Computed values

When a neutral C interstitial in ZrNb3C4 (R-3m) (32-atom cell) is calculated with revTPSS, the DOS near EF (about ±0.4 eV) is 0.317 states/eV per atom.